First-principles data

Calculations on SrLaY₂Co (#123) with r2SCAN meta-GGA yield a DOS near EF (about ±0.4 eV) of 1.085 states/eV per atom.
With rigid-ion Morse (force field), we obtain for the (1 1 0) face of Ba₂Zr₃O₈ (#12) (d_slab = 17.2 Å) a surface energy σ of 1.26 J m⁻².
Calculations on Ni replacing Co in CoPtF₆ (#148) (1/4 substitution) with r2SCAN meta-GGA yield an energy of substitution of 0.12 eV.
With BEEF-vdW, we obtain for the (100) surface of HfV2P (Cmcm) (8.3 Å film) (remark: doubtful: it includes the strain energy of another functional's geometry) a surface energy σ of 2.68 J m⁻².
Calculations on Br replacing S (next to 3 Sn) in HfSnS₂Se₂ (#12) (1/8 substitution) with HSE06+D3(BJ) yield a calculated largest gap near EF of 1.180 eV and a calculated energy gap between occupied and unoccupied states of 0.000 eV.
Calculations on a (10-11) film of Mg8Ag6Sn (about 13 Å thick (on the ordered crystal's own axes), with Li for the outermost Ag) with HSE06 hybrid DFT yield a DOS near EF (about ±0.2 eV) of 0.344 states/eV per atom.
Calculations on the (1 1 0) face of MgHfZrPd (#99) (d_slab = 13.8 Å) with r2SCAN meta-GGA yield a mean nearest-neighbor separation of 2.820 Å, a slab thickness d between the centres of the outermost atoms of 11.70 Å and a min. internuclear distance of 2.695 Å.
With r2SCAN meta-GGA, we obtain for K₂RuBr₆ (#12) a maximum spin magnetic moment on a single atom of 1.516 Bohr magnetons.
Calculations on Zn substituting for Ga (site 1 of 3) in In2Ga5Sb7 (I-4m2) (1 in 10) with r2SCAN meta-GGA yield a calculated energy gap between occupied and unoccupied states of 0.000 eV.
With SevenNet-l3i5 (machine-learned potential), we obtain for SnGeSeTe (#160) a c44 of 15.27 GPa, a νH of 0.310, a polycrystalline longitudinal elastic wave velocity vl of 3.029 km s⁻¹, an aggregate shear-wave velocity VS of 1.589 km s⁻¹ and a ΘD (elastic) of 173.0 K.
With r2SCAN meta-GGA, we obtain for Ga₆P₂As₃Sb (#8) a formation enthalpy of -0.40 eV per atom.
Calculations on HfPt₃Pd₄ (#71) with r2SCAN+SOC yield a DOS near EF (about ±0.2 eV) of 0.805 states/eV per atom.
With HSE06 hybrid DFT, we obtain for ZnTaNO₂ (#140) a calculated Eg of 1.31 eV.
With HSE06 hybrid DFT, we obtain for Pd replacing Sn in A15 niobium-three-tin (1/8 substitution) an energy of substitution of 0.68 eV.
Calculations on Cu replacing Pd in Sc₄Ru₃Pd (#123) (1/4 substitution) with HSE06 hybrid DFT yield an energy of substitution of 1.47 eV.
Calculations on Mn replacing Mo (site 2 of 2) in β-magnesium molybdate (1/4 substitution) with r2SCAN meta-GGA (remark: doubtful) yield an energy of substitution of 3.68 eV.
Calculations on the (1 0 0) face of Mg₄PdAl (#97) (d_slab = 16.8 Å) with HSE06 hybrid DFT yield a calculated Eg of 0.00 eV.
Calculations on C replacing N in H₄MnAs₃NS₆ (#146) (1/4 substitution) with optPBE-vdW yield a net magnetic moment of the simulation cell (spin only) of 19 Bohr magnetons and a maximum spin magnetic moment on a single atom of 4.244 Bohr magnetons.
With r2SCAN+SOC, we obtain for Hf2Cr3Al (R-3m) a DOS near EF (about ±0.4 eV) of 1.050 states/eV per atom.
With DFT (PBEsol), we obtain for Se replacing Ga in Ga₂S₂Te (#109) (1/12 substitution) an energy of substitution of 3.01 eV.
With DFT-LDA, we obtain for Cl substituting for Se (site 2 of 2) in NbW3S6Se2 (P3m1) (1 in 8) a DOS near EF (about ±0.4 eV) of 0.297 states/eV per atom.
With r2SCAN meta-GGA, we obtain for a neutral Pd antisite on the Fe site in Fe₂Pd₆Au (#69) (calculated in a cell of 27 atoms) a DOS near EF (about ±0.4 eV) of 0.681 states/eV per atom, a spin polarization P close to the Fermi level of -47.91 % and a maximum spin magnetic moment on a single atom of 3.559 Bohr magnetons.
Calculations on the (0 1 0) face of orthorhombic MnNiGe (d_slab = 7.3 Å) with DFT-LDA yield a spin polarization P close to the Fermi level of -18.30 % and a maximum spin magnetic moment on a single atom of 4.148 Bohr magnetons.
Calculations on CaAgGe₂ (#11) with HISS yield a calculated Eg of 0.00 eV.
Calculations on CoAl₃ (#164) with SevenNet-l3i5 (machine-learned potential) yield a c44 of 24.60 GPa, a νH of 0.386, a polycrystalline longitudinal elastic wave velocity vl of 5.995 km s⁻¹, an aggregate shear-wave velocity VS of 2.587 km s⁻¹ and a ΘD (elastic) of 357.5 K.
Calculations on the (100) surface of RbLi2F3 (I4/mmm) (5.8 Å film) with DFT (PBEsol) yield an ionization energy of 6.77 eV.
With r2SCAN+SOC, we obtain for a neutral Pd vacancy (site 1 of 2) in Sc₅Pd₄Au (#123) (supercell size: 40 atoms, reference: pure elements) (remark: doubtful: it includes the strain energy of another functional's geometry) a defect formation energy of 2.20 eV.
With AM05, we obtain for Au substituting for Ag (site 2 of 3) in Ca4MgAg3 (P4/mmm) (1 in 12) (remark: doubtful: it includes the strain energy of another functional's geometry) an energy of substitution of -0.85 eV.
Calculations on Lu substituting for Y in YPtSi (Pnma) (1 in 8) with PET-MAD-S 1.6 (machine-learned potential) yield an energy of substitution of 0.12 eV.
Calculations on RuSbP (#31) with SevenNet-0 (machine-learned potential) yield an isotropic shear modulus μ (Hill approximation) of 33.35 GPa, a Young's modulus E in the Hill approximation of 91.23 GPa, a νH of 0.368, a polycrystalline longitudinal elastic wave velocity vl of 4.565 km s⁻¹, an aggregate shear-wave velocity VS of 2.087 km s⁻¹ and a ΘD (elastic) of 265.5 K.
With r2SCAN meta-GGA, we obtain for BaSrCa2Zn4Sn4 (C2/m) (remark: doubtful: it relaxed to a cell whose proportions differ from the given one's by over 8%) a calculated Eg of 0.00 eV.
With DFT (PBEsol), we obtain for Rb₂Cd₂OSe₂ (#12) a hole effective mass (harmonic mean over directions) of 0.537 m₀, an isotropic shear modulus μ (Hill approximation) of 13.90 GPa, a Young's modulus E in the Hill approximation of 35.34 GPa, a νH of 0.272 and a polycrystalline longitudinal elastic wave velocity vl of 2.945 km s⁻¹.